Calculated properties

Q: What does PBEsol+DMFT at 600 K with a fixed double counting give for tetragonal CCsTe2V2 (P4/mmm) (double counting: fixed, bands: pbesol, kelvin: 600)?
A: The magnetic-ion contribution to the states at the poorer edge of the DMFT gap (0 if there is no gap or a wide band sets it) is 0.00 %.

Task: estimate the HSE06 result for ZnMnSe2 (Pmn21).
Answer: volume per atom 24.5 Å³/atom